DFT results

MACE-MPA-0 (machine-learned potential) gives MoNiAl₂ (space group Fm3̄m) (biaxial ε_∥ = +1%, (001) plane) an energy relative to the unstrained cell of 1.540 meV/atom and a mean in-plane stress, positive in tension of 1.891 GPa.

PET-MAD-S 1.6+D3(BJ) (machine-learned potential) gives H₆O₂ICl (space group R3m) (biaxial ε_∥ = -1%, (0001) plane) an energy relative to the unstrained cell of 0.296 meV/atom and a mean in-plane stress, positive in tension of -0.341 GPa.

r2SCAN predicts that chalcopyrite-type zinc silicon phosphide (biaxial ε_∥ = +2%, (100) plane) has an energy relative to the unstrained cell of 7.068 meV/atom and a mean in-plane stress, positive in tension of 3.040 GPa.

PBEsol gives In2AlP2As (space group P3m1) (-3% biaxial strain in the (0001) plane) an energy relative to the unstrained cell of 21.05 meV/atom and a mean in-plane stress, positive in tension of -4.718 GPa.

r2SCAN+D3(BJ)-ATM gives CdMgS₂ (space group Pmn2₁) (+2.4% axial strain along [001] at fixed cross-section) an energy relative to the unstrained cell of 3.147 meV/atom and a uniaxial stress, positive in tension of 1.763 GPa.

r2SCAN predicts that Sn₂SeS₃ (space group R3̄m) (biaxial ε_∥ = -2.4%, (0001) plane) has an energy relative to the unstrained cell of 9.175 meV/atom and a mean in-plane stress, positive in tension of -2.616 GPa.

PET-OMAD-S (machine-learned potential) gives MgZn₃Se₃Te (space group P3m1) (+1% (112̄0) biaxial strain, out-of-plane dimension fixed) an energy relative to the unstrained cell of 1.878 meV/atom and a mean in-plane stress, positive in tension of 1.192 GPa.

r2SCAN gives SrMgZn₂F₈ (space group Cmmm) (biaxial ε_∥ = +1.6%, (001) plane) an energy relative to the unstrained cell of 2.982 meV/atom and a mean in-plane stress, positive in tension of 2.244 GPa.

MACE-MPA-0 (machine-learned potential) gives Ta₂TiSi₃C₆ (space group P3m1) (under +2.4% shear between [0001] and [112̄0]) an energy relative to the unstrained cell of 1.135 meV/atom and a shear stress of 1.247 GPa.

PET-MAD-S 1.6 (machine-learned potential) gives KTlPb₂Cl₆ (space group R3) (+3% (101̄0) biaxial strain, out-of-plane dimension fixed) an energy relative to the unstrained cell of 7.999 meV/atom and a mean in-plane stress, positive in tension of 1.145 GPa.

r2SCAN+rVV10 predicts that Na₂AgCl₃ (space group Immm) (biaxial ε_∥ = -1%, (001) plane) has an energy relative to the unstrained cell of 0.756 meV/atom and a mean in-plane stress, positive in tension of -0.572 GPa.

GFN1-xTB (tight binding) predicts that In₃P₂As (space group P3̄m1) (uniaxial strain ∥ [0001]: +0.5%) has an energy relative to the unstrained cell of 0.156 meV/atom and a uniaxial stress, positive in tension of 0.301 GPa.

Stillinger-Weber (force field) gives CdHgSe₂ (space group Cm) (biaxial ε_∥ = -1.5%, (001) plane) an energy relative to the unstrained cell of 3.567 meV/atom and a mean in-plane stress, positive in tension of -1.386 GPa.

r2SCAN+D3(BJ) gives Ca₃SnF₂ (space group Cmcm) (biaxial ε_∥ = +1.6%, (001) plane) an energy relative to the unstrained cell of 2.894 meV/atom and a mean in-plane stress, positive in tension of 1.265 GPa.

r2SCAN predicts that Cu₂HgSnS₄ (space group I4̄2m) (-2.4% axial strain along [100] at fixed cross-section) has an energy relative to the unstrained cell of 3.583 meV/atom and a uniaxial stress, positive in tension of -2.265 GPa.

HSEsol predicts that HfAg₅ (space group P4/mmm) (biaxial ε_∥ = +2%, (001) plane) (remark: doubtful) has an energy relative to the unstrained cell of 4.205 meV/atom.

PET-MAD-S 1.6 (machine-learned potential) predicts that scheelite-type calcium tungstate (biaxial ε_∥ = +1.5%, (001) plane) has an energy relative to the unstrained cell of 3.032 meV/atom and a mean in-plane stress, positive in tension of 2.404 GPa.

non-SCC DFTB (tight binding) predicts that orthorhombic tridymite (silica) (space group C222₁) (uniaxial strain ∥ [001]: -3%) has an energy relative to the unstrained cell of 1.733 meV/atom and a uniaxial stress, positive in tension of -1.494 GPa.

PBEsol predicts that Al₂PSb (space group P3m1) (uniaxial strain ∥ [112̄0]: -1.5%) has an energy relative to the unstrained cell of 1.717 meV/atom and a uniaxial stress, positive in tension of -1.477 GPa.

r2SCAN predicts that Cd₂SSe (space group R3m) (biaxial ε_∥ = +1.5%, (0001) plane) has an energy relative to the unstrained cell of 3.062 meV/atom and a mean in-plane stress, positive in tension of 1.347 GPa.

PBEsol predicts that delafossite AgInO2 (space group R-3m) (-1.2% uniaxial strain along [1-100]) has an energy relative to the unstrained cell of 0.862 meV/atom and a uniaxial stress, positive in tension of -1.568 GPa.

SOGGA predicts that Ge₅Si (space group I4̄m2) (biaxial ε_∥ = -0.8%, (001) plane) has an energy relative to the unstrained cell of 1.407 meV/atom and a mean in-plane stress, positive in tension of -1.145 GPa.

PBEsol gives zinc-blende CdTe (space group F-43m) (+1.6% uniaxial strain along [110], other dimensions held) an energy relative to the unstrained cell of 1.431 meV/atom and a uniaxial stress, positive in tension of 1.001 GPa.

r2SCAN gives ScGaAl₂N₄ (space group Cmmm) (uniaxial strain ∥ [100]: +1.5%) an energy relative to the unstrained cell of 2.525 meV/atom and a uniaxial stress, positive in tension of 5.643 GPa.

HSE06 gives Ca₂N₂S (space group C2/c) (uniaxial strain ∥ [010]: +0.8%) an energy relative to the unstrained cell of 0.139 meV/atom and a uniaxial stress, positive in tension of 0.305 GPa.

AM05 predicts that Na₂LiRhH₆ (space group P3̄m1) (biaxial ε_∥ = -1.6%, (0001) plane) has an energy relative to the unstrained cell of 1.400 meV/atom and a mean in-plane stress, positive in tension of -1.007 GPa.

GAM predicts that BaCaNi (space group P2₁/m) (uniaxial strain ∥ [100]: -1%) has an energy relative to the unstrained cell of 0.319 meV/atom and a uniaxial stress, positive in tension of -0.206 GPa.

r2SCAN predicts that Ruddlesden-Popper strontium orthotitanate (under +2.25% shear between [001] and [110]) has an energy relative to the unstrained cell of 1.569 meV/atom and a shear stress of 1.635 GPa.

PBEsol predicts that In₃Al₂GaSb₆ (space group P31m) (biaxial ε_∥ = -0.75%, (0001) plane) has an energy relative to the unstrained cell of 1.152 meV/atom and a mean in-plane stress, positive in tension of -0.786 GPa.

PET-OMat-S (machine-learned potential) gives ScCoIr₂B₂ (space group Cccm) (+2% (010) biaxial strain, out-of-plane dimension fixed) an energy relative to the unstrained cell of 15.79 meV/atom and a mean in-plane stress, positive in tension of 9.932 GPa.

LDA gives hexagonal diamond Si (space group P63/mmc) (-0.75% biaxial strain in the (0001) plane) an energy relative to the unstrained cell of 1.628 meV/atom and a mean in-plane stress, positive in tension of -1.791 GPa.

r2SCAN predicts that cesium nitrate (space group Pmmn) (+2% (100) biaxial strain, out-of-plane dimension fixed) has an energy relative to the unstrained cell of 2.339 meV/atom and a mean in-plane stress, positive in tension of 0.996 GPa.